DFT results

Calculations on rhombohedral BFO (space group R3c, no. 161) with PBE yield a lowest optical-branch frequency at the BZ center (negative for an imaginary mode) of 80.55 1/cm. With PW91, we obtain for Mn2PCl (space group P3m1, no. 156) (non-spin-polarized) a density of states within about 0.2 eV of the Fermi energy of 0.973 states/eV per atom and an avg. Fermi velocity vF of 1.853 10⁵ m/s. Calculations on ScCuOTe (space group Pmm2) (+3% biaxial strain in the (001) plane) with SevenNet-l3i5 (machine-learned potential) (remark: without LO-TO splitting) yield a highest optical phonon frequency at Γ of 250 1/cm. Calculations on HfZr3O8 (space group P-42m) (-3% biaxial strain in the (110) plane) with r²SCAN+D3(BJ) yield a strain energy per atom of 17.62 meV/atom and an avg. in-plane stress (+ = tension) of -6.650 GPa. With r²SCAN+rVV10, we obtain for W3MoTe8 (space group P-6m2) (remark: doubtful) a hole effective mass mh* harmonically averaged over directions of 0.510 m_e. Calculations on CoCuAl (space group P3m1, no. 156) with SCAN yield a density of states within about 0.2 eV of the Fermi energy of 0.462 states/eV per atom, an avg. Fermi velocity vF of 4.367 10⁵ m/s, a spin polarization ratio near the Fermi energy of -13.30 % and a largest local magnetic moment (spin contribution) of 1.554 μ_B. Calculations on 3C-SiC (space group F-43m) with PBE yield a computed Eg^dir of 4.542 eV. In experiments on it, the smallest direct gap is 6.0 eV (3C, 298 K). With PET-OMat-S (machine-learned potential), we obtain for RuNi2Si6 (space group P-3m1, no. 164) ([11-20]–[1-100] shear strain: +1.5%) a strain energy per atom of 0.283 meV/atom and a σ_shear of 0.434 GPa. Calculations on KBBF (KBe2BO3F2) (space group R32) with SevenNet-l3i5 (machine-learned potential) yield an E_f of -2.87 eV atom⁻¹. Calculations on InGaNSb (space group P3m1, no. 156) with PBE yield an E_f of 0.05 eV atom⁻¹. Calculations on ordered Sn0.5Ge0.5Te (space group R-3m, no. 166) (biaxial ε∥ = -0.8%, (0001) plane) with LDA yield a volume per atom of 27.7 Å³/atom. With HSE06@PBE, we obtain for HfSiC2 (space group P3m1) (+1.5% shear strain between [1-100] and [0001]) a computed band gap Eg of 1.86 eV. With rSCAN, we obtain for ordered Zr0.25Ti0.75O2 (space group P-4m2, no. 115) a hole effective mass mh* harmonically averaged over directions of 2.207 m_e. Calculations on ordered In0.625Ga0.375Te0.375Se0.625 (space group Cm, no. 8) (-2% uniaxial strain parallel to [010]) with LDA (remark: doubtful: the gap is so narrow that the bands may be inverted) yield a conduction-band effective mass of 0.06 m_e. With LDA, we obtain for Cd2Be2S3Te (space group P3m1) a volume per atom of 20.5 Å³/atom. Calculations on pyrargyrite (Ag3SbS3) (space group R3c) with PBE yield a lattice parameter a of 10.93 Å, a c-axis lattice parameter of 9.639 Å, a volumetric mass density of 5.408 g/cm³, an average nearest-neighbor distance of 2.447 Å, a shortest S nearest-neighbour distance of 2.438 Å and a first-shell S bond distance (max.) of 2.500 Å. Experiment gives it a = 11.052, c = 8.718 Å (pyrargyrite, 299 K, X-ray diffraction) and a density of 5.85 g/cm³.